Ti<sub>3</sub>Ni<sub>5</sub> in #123 by r²SCAN → theoretical density 7.29 g/cc, formation energy with respect to competing phases 33 meV atom⁻¹, cohesive energy 5.05 eV atom⁻¹, N(E<sub>F</sub>) 0.55 per eV per atom
Ru<sub>16</sub>O<sub>45</sub>(NO<sub>3</sub>) in #150, spin polarization neglected by r²SCAN → theoretical density 5.83 g/cc, cohesive energy 4.52 eV atom⁻¹, N(E<sub>F</sub>) 0.458 per eV per atom